| compound | space group | theory | volume [Å³/atom] |
|---|---|---|---|
| KSeCN (potassium selenocyanate) | P1̄, No. 2 | r²SCAN+rVV10 | 24 |